Relaxed structures from a DFT study of Mo on Ga's site in GaAs (F-43m)

They can include metastable forms and reference structures, such as a clean host or a free molecule. Learned potentials proposed many of the starting structures, and made any amorphous part.

A periodic cell (As128Ga127Mo, net moment 1 μB), relaxed in DD-r2SCAN (8.6% exact exchange):
256
Lattice="-11.3151 11.3151 11.3151 11.3151 -11.3151 11.3151 11.3151 11.3151 -11.3151" pbc="T T T"
Ga 11.316 8.479 -8.472
Ga 8.477 11.318 -8.472
As 7.071 7.072 -7.071
As 12.73 7.066 -7.059
As 9.897 9.899 -7.065
As 7.065 12.731 -7.059
Ga 5.656 5.657 -5.657
Ga 11.312 5.653 -5.65
Ga 8.484 8.485 -5.654
Ga 5.652 11.313 -5.65
As 7.07 4.243 -4.242
As 12.729 4.241 -4.239
As 4.241 7.071 -4.242
As 9.898 7.071 -4.239
As 7.069 9.899 -4.239
As 4.239 12.73 -4.239
Ga 11.314 2.827 -2.826
Ga 16.97 2.829 -2.83
Ga 8.484 5.656 -2.827
Ga 14.143 5.657 -2.826
Ga 5.654 8.485 -2.827
Ga 11.314 8.486 -2.827
Ga 2.825 11.315 -2.826
Ga 8.484 11.315 -2.827
Ga 5.656 14.144 -2.826
Ga 2.828 16.972 -2.83
As 1.415 1.417 -1.415
As 7.07 1.413 -1.415
As 12.729 1.413 -1.413
As 4.241 4.242 -1.416
As 9.899 4.242 -1.413
As 15.557 4.242 -1.414
As 7.069 7.07 -1.413
As 12.728 7.071 -1.413
As 4.24 9.9 -1.413
As 9.899 9.9 -1.413
As 1.412 12.73 -1.413
As 7.07 12.729 -1.413
As 4.241 15.559 -1.414
Mo -0.001 0 0
Ga 5.655 0 0
Ga 11.314 0 0
Ga 16.973 0 0
Ga 2.835 2.836 0.014
Ga 8.484 2.828 0
Ga 14.144 2.828 0.001
Ga -0.001 5.656 0
Ga 5.655 5.657 0.002
Ga 11.314 5.656 0
Ga 2.826 8.485 0
Ga 8.484 8.485 0.001
Ga -0.001 11.315 0
Ga 5.655 11.315 0
Ga 2.826 14.145 0.001
Ga -0.001 16.974 0
As 1.415 -1.417 1.416
As 7.07 -1.413 1.415
As 12.729 -1.413 1.414
As 18.384 -1.412 1.42
As -1.418 1.417 1.416
As 4.244 1.412 1.42
As 9.899 1.413 1.414
As 15.558 1.413 1.416
As 1.411 4.245 1.42
As 7.071 4.242 1.414
As 12.729 4.242 1.414
As -1.415 7.071 1.416
As 4.241 7.072 1.414
As 9.9 7.071 1.414
As 1.412 9.9 1.414
As 7.07 9.901 1.414
As -1.415 12.73 1.414
As 4.24 12.73 1.414
As 1.412 15.559 1.415
As -1.413 18.385 1.419
Ga 5.656 -2.826 2.831
Ga 11.314 -2.827 2.827
Ga 16.971 -2.829 2.831
Ga 2.836 -0.003 2.843
Ga 8.484 0 2.83
Ga 14.143 -0.001 2.83
Ga -0.003 2.836 2.843
Ga 5.657 2.829 2.831
Ga 11.314 2.827 2.827
Ga 16.972 2.826 2.831
Ga -2.827 5.657 2.831
Ga 2.828 5.658 2.831
Ga 8.485 5.657 2.827
Ga 14.144 5.656 2.827
Ga -0.001 8.486 2.83
Ga 5.655 8.486 2.827
Ga 11.314 8.486 2.828
Ga -2.828 11.315 2.827
Ga 2.825 11.315 2.827
Ga 8.484 11.315 2.828
Ga -0.002 14.145 2.83
Ga 5.654 14.145 2.827
Ga -2.83 16.972 2.831
Ga 2.825 16.974 2.831
As 7.07 -4.243 4.243
As 12.729 -4.241 4.24
As 9.9 -1.414 4.243
As 15.556 -1.415 4.246
As 7.071 1.415 4.246
As 12.728 1.414 4.243
As 4.242 4.243 4.244
As 9.899 4.24 4.24
As 15.558 4.243 4.243
As -4.244 7.071 4.243
As 1.413 7.072 4.246
As 7.069 7.07 4.24
As 12.73 7.071 4.24
As -1.415 9.901 4.243
As 4.239 9.9 4.24
As 9.9 9.901 4.24
As -4.242 12.73 4.24
As 1.413 12.73 4.243
As 7.069 12.731 4.24
As -1.416 15.558 4.245
As 4.241 15.559 4.243
As 4.248 -1.416 4.256
As 1.415 1.416 4.25
As -1.417 4.249 4.256
Ga 5.656 -5.658 5.658
Ga 11.312 -5.653 5.651
Ga 2.829 -2.829 5.665
Ga 8.485 -2.828 5.657
Ga 14.142 -2.829 5.659
Ga -0.001 0 5.66
Ga 5.661 0.002 5.665
Ga 11.314 0 5.658
Ga -2.831 2.829 5.665
Ga 2.829 2.83 5.661
Ga 8.486 2.829 5.659
Ga 14.143 2.828 5.657
Ga -5.659 5.657 5.658
Ga 0.001 5.662 5.665
Ga 5.656 5.657 5.658
Ga 11.316 5.653 5.651
Ga -2.829 8.486 5.657
Ga 2.828 8.487 5.659
Ga 8.484 8.486 5.651
Ga -0.001 11.315 5.658
Ga 5.652 11.317 5.651
Ga -2.83 14.143 5.659
Ga 2.827 14.144 5.657
As 7.071 -7.072 7.072
As 4.244 -4.245 7.076
As 9.899 -4.243 7.07
As 1.413 -1.414 7.075
As 7.074 -1.415 7.076
As 12.728 -1.415 7.073
As -1.415 1.414 7.075
As 4.243 1.416 7.076
As 9.9 1.414 7.073
As -4.246 4.245 7.076
As 1.415 4.244 7.076
As 7.071 4.244 7.073
As 12.729 4.243 7.07
As -7.073 7.072 7.072
As -1.416 7.075 7.076
As 4.243 7.072 7.073
As 9.898 7.066 7.06
As -4.244 9.9 7.07
As 1.413 9.901 7.073
As 7.064 9.899 7.06
As -1.416 12.729 7.073
As 4.241 12.73 7.07
Ga 8.485 -5.657 8.485
Ga 14.14 -5.659 8.485
Ga 5.657 -2.829 8.489
Ga 11.314 -2.83 8.486
Ga 2.828 0 8.488
Ga 8.487 0 8.489
Ga -0.001 2.829 8.488
Ga 5.658 2.83 8.488
Ga 11.314 2.829 8.486
Ga -2.83 5.658 8.489
Ga 2.829 5.659 8.488
Ga 8.488 5.658 8.485
Ga -5.658 8.486 8.485
Ga -0.001 8.488 8.489
Ga 5.657 8.489 8.485
Ga 11.312 8.479 8.473
Ga -2.831 11.315 8.486
Ga 2.828 11.315 8.486
Ga 8.477 11.312 8.473
Ga -5.659 14.141 8.485
As 9.902 -7.07 9.896
As 7.072 -4.243 9.901
As 12.727 -4.244 9.9
As 4.243 -1.414 9.902
As 9.901 -1.415 9.902
As 1.414 1.415 9.902
As 7.072 1.415 9.902
As -1.415 4.244 9.902
As 4.243 4.245 9.902
As 9.901 4.244 9.9
As -4.245 7.073 9.901
As 1.413 7.073 9.902
As 7.071 7.073 9.899
As 12.726 7.07 9.896
As -7.071 9.903 9.896
As -1.417 9.902 9.902
As 4.243 9.902 9.9
As 9.897 9.898 9.9
As 7.069 12.727 9.896
Ga 8.477 -8.479 11.302
Ga 5.657 -5.659 11.314
Ga 2.828 -2.83 11.315
Ga 8.486 -2.83 11.316
Ga -0.001 0 11.316
Ga 5.658 0 11.315
Ga -2.831 2.829 11.315
Ga 2.828 2.829 11.316
Ga 8.486 2.83 11.315
Ga -5.66 5.659 11.314
Ga -0.001 5.659 11.315
Ga 5.657 5.658 11.317
Ga -8.48 8.479 11.302
Ga -2.831 8.487 11.316
Ga 2.829 8.487 11.315
Ga 8.477 8.479 11.329
As 7.071 -7.073 12.732
As 4.243 -4.245 12.729
As 1.414 -1.415 12.729
As 7.072 -1.415 12.729
As -1.416 1.415 12.729
As 4.243 1.414 12.729
As -4.246 4.245 12.729
As 1.413 4.244 12.729
As 7.072 4.243 12.73
As -7.074 7.073 12.732
As -1.416 7.073 12.729
As 4.242 7.073 12.73
Ga 5.658 -2.83 14.143
Ga 2.828 0 14.143
Ga -0.002 2.829 14.143
Ga 5.657 2.829 14.142
Ga -2.831 5.659 14.143
Ga 2.828 5.658 14.142
As 4.243 -1.416 15.555
As 1.413 1.414 15.556
As -1.417 4.244 15.555
As 4.243 4.245 15.555
Ga 2.829 -2.83 16.97
Ga -0.001 0 16.971
Ga 5.661 -0.002 16.966
Ga -2.831 2.83 16.97
Ga 2.828 2.829 16.966
As 1.415 -1.416 18.381
As -1.418 1.416 18.381
As 4.248 1.416 18.375
As 1.415 4.249 18.375
Ga 2.835 0.003 19.788
Ga 0.001 2.836 19.788

A periodic cell (As128Ga127Mo, charge -1), relaxed in DD-r2SCAN (8.6% exact exchange):
256
Lattice="-11.3151 11.3151 11.3151 11.3151 -11.3151 11.3151 11.3151 11.3151 -11.3151" pbc="T T T"
Ga 11.332 8.487 -8.487
Ga 8.486 11.332 -8.487
As 7.074 7.074 -7.074
As 12.73 7.063 -7.063
As 9.899 9.9 -7.076
As 7.062 12.73 -7.063
Ga 5.66 5.661 -5.661
Ga 11.317 5.653 -5.653
Ga 8.491 8.492 -5.663
Ga 5.653 11.317 -5.653
As 7.073 4.245 -4.245
As 12.729 4.239 -4.239
As 4.244 7.074 -4.245
As 9.9 7.072 -4.244
As 7.072 9.901 -4.244
As 4.238 12.73 -4.239
Ga 5.656 2.831 -2.831
Ga 11.315 2.826 -2.826
Ga 16.978 2.823 -2.823
Ga 2.831 5.657 -2.831
Ga 8.488 5.659 -2.83
Ga 14.145 5.656 -2.827
Ga 5.658 8.488 -2.83
Ga 11.316 8.487 -2.832
Ga 2.825 11.316 -2.825
Ga 8.486 11.317 -2.832
Ga 5.655 14.145 -2.826
Ga 2.823 16.979 -2.823
As 1.404 1.404 -1.404
As 7.068 1.414 -1.414
As 12.731 1.413 -1.412
As 18.39 1.415 -1.415
As 9.9 4.242 -1.414
As 15.559 4.243 -1.414
As 4.252 4.252 -1.415
As 1.413 7.068 -1.414
As 7.076 7.076 -1.414
As 12.728 7.073 -1.414
As 4.242 9.9 -1.414
As 9.902 9.902 -1.416
As 1.412 12.731 -1.412
As 7.072 12.729 -1.414
As 4.242 15.559 -1.414
As 1.415 18.391 -1.415
Mo -0.001 0 0
Ga 5.646 0 0
Ga 11.314 0 0
Ga 16.983 0 0
Ga 2.827 2.828 -0.017
Ga 8.482 2.828 -0.001
Ga 14.147 2.828 0.002
Ga -0.001 5.646 0
Ga 5.661 5.662 -0.002
Ga 11.314 5.657 0
Ga 2.828 8.483 -0.001
Ga 8.489 8.489 0
Ga -0.001 11.315 0
Ga 5.657 11.315 0
Ga 2.828 14.147 0.002
Ga -0.001 16.984 0
As 1.404 -1.404 1.405
As 7.068 -1.414 1.414
As 12.731 -1.413 1.413
As 18.39 -1.415 1.416
As -1.405 1.404 1.405
As 4.239 1.415 1.416
As 9.898 1.413 1.413
As 15.561 1.414 1.414
As 1.415 4.239 1.416
As 7.07 4.243 1.415
As 12.729 4.242 1.414
As -1.415 7.068 1.414
As 4.242 7.071 1.415
As 9.901 7.073 1.415
As 1.412 9.899 1.413
As 7.072 9.901 1.415
As -1.413 12.731 1.413
As 4.242 12.73 1.414
As 1.413 15.562 1.414
As -1.416 18.391 1.416
Ga 5.657 -2.831 2.832
Ga 11.315 -2.826 2.826
Ga 16.978 -2.823 2.824
Ga 2.827 -0.017 2.828
Ga 8.482 -0.002 2.828
Ga 14.147 0.002 2.828
Ga -0.018 2.828 2.828
Ga 5.651 2.823 2.824
Ga 11.314 2.826 2.826
Ga 16.972 2.831 2.832
Ga -2.832 5.657 2.832
Ga 2.823 5.651 2.824
Ga 8.484 5.656 2.827
Ga 14.141 5.659 2.831
Ga -0.002 8.483 2.828
Ga 5.655 8.485 2.827
Ga 11.313 8.487 2.833
Ga -2.826 11.316 2.826
Ga 2.825 11.314 2.826
Ga 8.486 11.313 2.833
Ga 0.001 14.147 2.828
Ga 5.658 14.142 2.831
Ga -2.824 16.979 2.824
Ga 2.831 16.973 2.832
As 7.073 -4.245 4.245
As 12.729 -4.239 4.239
As 9.9 -1.414 4.243
As 15.559 -1.414 4.243
As 1.415 1.415 4.239
As 7.07 1.414 4.243
As 12.729 1.414 4.243
As 4.24 4.241 4.241
As 9.9 4.239 4.239
As 15.556 4.245 4.245
As -4.245 7.074 4.245
As 1.414 7.071 4.243
As 7.07 7.07 4.241
As 12.729 7.072 4.244
As -1.414 9.9 4.243
As 4.238 9.9 4.239
As 9.901 9.901 4.247
As -4.24 12.73 4.239
As 1.413 12.73 4.243
As 7.072 12.729 4.244
As -1.415 15.559 4.243
As 4.244 15.556 4.245
As 4.252 -1.415 4.252
As -1.416 4.252 4.252
Ga -0.001 0 5.646
Ga 5.66 -5.661 5.661
Ga 11.317 -5.653 5.654
Ga 2.831 -2.831 5.657
Ga 8.488 -2.83 5.659
Ga 14.145 -2.827 5.656
Ga 5.661 -0.002 5.662
Ga 11.314 0 5.658
Ga -2.832 2.831 5.657
Ga 2.823 2.823 5.652
Ga 8.484 2.827 5.656
Ga 14.141 2.83 5.659
Ga -5.662 5.661 5.661
Ga -0.003 5.662 5.662
Ga 5.653 5.654 5.654
Ga 11.312 5.653 5.654
Ga -2.831 8.488 5.659
Ga 2.826 8.485 5.656
Ga 8.483 8.484 5.658
Ga -5.654 11.317 5.654
Ga -0.001 11.315 5.658
Ga 5.653 11.313 5.654
Ga -2.827 14.145 5.656
Ga 2.83 14.142 5.659
As 7.074 -7.074 7.075
As 12.73 -7.063 7.063
As 4.244 -4.245 7.074
As 9.9 -4.244 7.072
As 1.413 -1.414 7.069
As 7.076 -1.415 7.077
As 12.728 -1.415 7.073
As -1.415 1.414 7.069
As 4.242 1.414 7.071
As 9.901 1.415 7.073
As -4.246 4.245 7.074
As 1.414 4.243 7.071
As 7.07 4.241 7.07
As 12.729 4.244 7.072
As -7.075 7.074 7.075
As -1.415 7.076 7.077
As 4.24 7.07 7.07
As 9.899 7.063 7.063
As -4.245 9.901 7.072
As 1.414 9.901 7.073
As 7.062 9.9 7.063
As -7.064 12.73 7.063
As -1.415 12.729 7.073
As 4.244 12.729 7.072
Ga 11.332 -8.487 8.487
Ga 8.491 -5.664 8.492
Ga 5.658 -2.83 8.489
Ga 11.316 -2.832 8.487
Ga 2.827 -0.002 8.483
Ga 8.489 -0.001 8.49
Ga -0.002 2.828 8.483
Ga 5.655 2.827 8.485
Ga 11.313 2.832 8.487
Ga -2.831 5.659 8.489
Ga 2.826 5.656 8.485
Ga 8.483 5.658 8.484
Ga -5.664 8.492 8.492
Ga -0.001 8.489 8.49
Ga 5.657 8.484 8.484
Ga 11.297 8.487 8.487
Ga -8.488 11.332 8.487
Ga -2.833 11.317 8.487
Ga 2.832 11.313 8.487
Ga 8.486 11.298 8.487
As 9.899 -7.076 9.9
As 7.072 -4.244 9.901
As 4.242 -1.414 9.901
As 9.902 -1.416 9.903
As 1.412 1.413 9.899
As 7.072 1.415 9.901
As -1.414 4.242 9.901
As 4.238 4.239 9.901
As 9.901 4.247 9.901
As -4.245 7.072 9.901
As 1.414 7.073 9.901
As 7.062 7.063 9.9
As -7.076 9.9 9.9
As -1.417 9.902 9.903
As 4.246 9.901 9.901
As 9.91 9.911 9.911
Ga 8.486 -8.487 11.333
Ga 5.653 -5.653 11.318
Ga 2.825 -2.826 11.316
Ga 8.486 -2.832 11.317
Ga -0.001 0 11.315
Ga 5.657 0 11.315
Ga -2.826 2.826 11.316
Ga 2.825 2.826 11.315
Ga 8.486 2.832 11.314
Ga -5.654 5.653 11.318
Ga -0.001 5.657 11.315
Ga 5.653 5.653 11.313
Ga -8.488 8.487 11.333
Ga -2.833 8.487 11.317
Ga 2.832 8.487 11.314
Ga 8.487 8.487 11.298
As 7.062 -7.063 12.731
As 4.238 -4.239 12.73
As 1.412 -1.413 12.732
As 7.072 -1.415 12.729
As -1.413 1.413 12.732
As 4.242 1.414 12.73
As -4.239 4.239 12.73
As 1.413 4.242 12.73
As 7.071 4.244 12.73
As -7.064 7.063 12.731
As -1.415 7.073 12.729
As 4.244 7.072 12.73
Ga 5.655 -2.827 14.146
Ga 2.827 0.001 14.148
Ga 0.001 2.828 14.148
Ga 5.658 2.83 14.142
Ga -2.827 5.656 14.146
Ga 2.83 5.659 14.142
As 4.242 -1.414 15.56
As 1.413 1.414 15.562
As -1.415 4.243 15.56
As 4.244 4.245 15.556
Ga 2.823 -2.823 16.979
Ga -0.001 0 16.984
Ga -2.824 2.823 16.979
Ga 2.831 2.831 16.973
As 1.415 -1.415 18.391
As -1.416 1.415 18.391

A periodic cell (As128Ga127Mo, charge +1, net moment 2 μB), relaxed in r2SCAN:
256
Lattice="-11.3357 11.3357 11.3357 11.3357 -11.3357 11.3357 11.3357 11.3357 -11.3357" pbc="T T T"
Ga 11.311 8.481 -8.48
Ga 8.48 11.312 -8.48
As 7.082 7.082 -7.082
As 12.756 7.082 -7.081
As 9.916 9.917 -7.072
As 7.081 12.756 -7.081
Ga 5.664 5.665 -5.664
Ga 11.328 5.665 -5.665
Ga 8.494 8.494 -5.658
Ga 5.664 11.329 -5.665
As 12.752 4.252 -4.251
As 4.251 12.752 -4.252
As 7.084 4.25 -4.25
As 4.249 7.084 -4.25
As 9.917 7.083 -4.247
As 7.083 9.918 -4.247
Ga 5.672 2.832 -2.831
Ga 11.334 2.835 -2.834
Ga 16.993 2.842 -2.841
Ga 2.831 5.673 -2.831
Ga 8.5 5.665 -2.83
Ga 14.166 5.671 -2.835
Ga 5.665 8.5 -2.83
Ga 11.334 8.501 -2.83
Ga 2.834 11.334 -2.834
Ga 8.501 11.334 -2.83
Ga 5.67 14.166 -2.835
Ga 2.841 16.994 -2.841
As 1.425 1.426 -1.425
As 7.089 1.417 -1.417
As 12.751 1.418 -1.417
As 18.407 1.419 -1.419
As 4.254 4.254 -1.42
As 9.919 4.251 -1.416
As 15.582 4.253 -1.418
As 1.417 7.09 -1.417
As 7.084 7.084 -1.416
As 12.752 7.085 -1.416
As 4.25 9.92 -1.416
As 9.918 9.918 -1.416
As 1.417 12.752 -1.417
As 7.085 12.752 -1.416
As 4.252 15.583 -1.418
As 1.419 18.408 -1.419
Mo 0 0 0
Ga 5.679 0 0
Ga 11.335 0 0
Ga 16.992 0 0
Ga 8.505 2.835 0.002
Ga 14.166 2.835 -0.001
Ga 2.855 2.855 0.025
Ga 0 5.679 0
Ga 5.671 5.671 0.007
Ga 11.335 5.668 0
Ga 2.834 8.505 0.002
Ga 8.501 8.502 0.002
Ga 0 11.336 0
Ga 5.667 11.336 0
Ga 2.834 14.167 -0.001
Ga 0 16.993 0
As 1.425 -1.425 1.425
As 7.089 -1.417 1.417
As 12.751 -1.417 1.418
As 18.407 -1.419 1.419
As -1.426 1.425 1.425
As 4.263 1.42 1.42
As 9.92 1.418 1.418
As 15.582 1.417 1.417
As 1.419 4.264 1.42
As 7.088 4.253 1.418
As 12.751 4.251 1.417
As -1.417 7.09 1.417
As 4.252 7.089 1.418
As 9.919 7.085 1.416
As 1.417 9.92 1.418
As 7.085 9.92 1.416
As -1.418 12.752 1.418
As 4.25 12.752 1.417
As 1.417 15.582 1.417
As -1.42 18.408 1.419
Ga 5.672 -2.831 2.832
Ga 11.334 -2.834 2.835
Ga 16.993 -2.841 2.842
Ga 8.505 0.002 2.835
Ga 14.166 -0.001 2.835
Ga 5.677 2.842 2.842
Ga 11.337 2.835 2.835
Ga 16.999 2.832 2.832
Ga -2.832 5.673 2.832
Ga 2.841 5.678 2.842
Ga 8.505 5.671 2.836
Ga 14.171 5.665 2.831
Ga 0.001 8.505 2.835
Ga 5.67 8.505 2.836
Ga 11.337 8.501 2.831
Ga -2.835 11.334 2.835
Ga 2.834 11.337 2.835
Ga 8.5 11.337 2.831
Ga -0.002 14.167 2.835
Ga 5.665 14.171 2.831
Ga -2.842 16.994 2.842
Ga 2.831 16.999 2.832
Ga 2.855 0.025 2.855
Ga 0.024 2.855 2.855
As 12.753 7.083 4.247
As 9.918 9.919 4.247
As 7.082 12.754 4.247
As 12.752 -4.252 4.252
As 7.084 -4.25 4.25
As 4.254 -1.42 4.254
As 9.919 -1.416 4.251
As 15.582 -1.418 4.253
As 1.419 1.419 4.264
As 7.088 1.418 4.253
As 12.751 1.417 4.251
As 15.587 4.25 4.25
As -1.421 4.254 4.254
As 4.254 4.254 4.254
As 9.919 4.252 4.252
As -4.25 7.084 4.25
As 1.418 7.089 4.253
As 7.086 7.086 4.252
As -1.417 9.92 4.251
As 4.251 9.919 4.252
As -4.252 12.752 4.252
As 1.416 12.752 4.251
As -1.418 15.583 4.253
As 4.249 15.588 4.25
Ga 5.664 -5.664 5.665
Ga 11.328 -5.665 5.665
Ga 2.831 -2.831 5.673
Ga 8.5 -2.83 5.665
Ga 14.166 -2.835 5.671
Ga 0 0 5.679
Ga 5.671 0.007 5.671
Ga 11.335 0 5.668
Ga -2.832 2.832 5.673
Ga 2.841 2.842 5.678
Ga 8.505 2.836 5.671
Ga 14.171 2.831 5.665
Ga -5.665 5.665 5.665
Ga 0.007 5.671 5.671
Ga 5.671 5.671 5.672
Ga 11.342 5.665 5.665
Ga -2.831 8.5 5.665
Ga 2.835 8.505 5.671
Ga 8.504 8.505 5.663
Ga -5.665 11.329 5.665
Ga 0 11.336 5.668
Ga 5.664 11.343 5.665
Ga -2.836 14.166 5.671
Ga 2.83 14.171 5.665
As 7.081 -7.082 7.082
As 12.756 -7.081 7.082
As 4.249 -4.25 7.084
As 9.917 -4.247 7.083
As 1.417 -1.417 7.09
As 7.084 -1.416 7.084
As 12.752 -1.416 7.085
As -1.417 1.417 7.09
As 4.252 1.418 7.089
As 9.919 1.416 7.085
As -4.25 4.25 7.084
As 12.753 4.247 7.083
As 1.418 4.253 7.089
As 7.086 4.252 7.086
As -7.082 7.082 7.082
As -1.417 7.084 7.084
As 4.251 7.086 7.086
As 9.915 7.082 7.082
As -4.247 9.918 7.083
As 1.416 9.919 7.085
As 7.081 9.916 7.082
As -7.082 12.756 7.082
As -1.417 12.752 7.085
As 4.247 12.754 7.083
Ga 11.311 -8.48 8.481
Ga 8.494 -5.658 8.494
Ga 5.665 -2.83 8.5
Ga 11.334 -2.83 8.501
Ga 2.834 0.002 8.505
Ga 8.501 0.002 8.502
Ga 0.001 2.835 8.505
Ga 5.67 2.836 8.506
Ga 11.337 2.831 8.501
Ga -2.831 5.665 8.5
Ga 2.835 5.671 8.505
Ga 8.504 5.663 8.505
Ga -5.658 8.494 8.494
Ga 0.001 8.502 8.502
Ga 5.663 8.505 8.505
Ga 11.36 8.481 8.481
Ga -8.481 11.312 8.481
Ga -2.831 11.334 8.501
Ga 2.83 11.337 8.501
Ga 8.48 11.36 8.481
As 9.916 -7.072 9.917
As 7.083 -4.247 9.918
As 4.25 -1.416 9.92
As 9.918 -1.416 9.918
As 1.417 1.418 9.92
As 7.085 1.416 9.92
As 9.918 4.247 9.919
As -1.417 4.251 9.92
As 4.251 4.252 9.92
As -4.247 7.083 9.918
As 1.416 7.085 9.92
As 7.081 7.082 9.916
As -7.073 9.917 9.917
As -1.416 9.918 9.918
As 4.246 9.919 9.919
As 9.91 9.911 9.911
Ga 8.48 -8.48 11.312
Ga 5.664 -5.665 11.329
Ga 2.834 -2.834 11.334
Ga 8.501 -2.83 11.334
Ga 0 0 11.336
Ga 5.667 0 11.336
Ga -2.835 2.835 11.334
Ga 2.834 2.835 11.337
Ga 8.501 2.831 11.337
Ga -5.665 5.665 11.329
Ga 0 5.668 11.336
Ga 5.664 5.665 11.343
Ga -8.481 8.481 11.312
Ga -2.831 8.501 11.334
Ga 2.83 8.501 11.337
Ga 8.48 8.481 11.36
As 7.081 -7.081 12.756
As 4.251 -4.252 12.752
As 1.417 -1.417 12.752
As 7.085 -1.416 12.752
As -1.418 1.418 12.752
As 4.25 1.417 12.752
As 7.082 4.247 12.754
As -4.252 4.252 12.752
As 1.416 4.251 12.752
As -7.082 7.082 12.756
As -1.417 7.085 12.752
As 4.247 7.083 12.754
Ga 5.67 -2.835 14.166
Ga 2.834 -0.001 14.167
Ga -0.002 2.835 14.167
Ga 5.665 2.831 14.171
Ga -2.836 5.671 14.166
Ga 2.83 5.665 14.171
As 4.252 -1.418 15.583
As 1.417 1.417 15.582
As 4.249 4.25 15.588
As -1.418 4.253 15.583
Ga 2.841 -2.841 16.994
Ga 0 0 16.993
Ga -2.842 2.842 16.994
Ga 2.831 2.832 16.999
As 1.419 -1.419 18.408
As -1.42 1.42 18.408
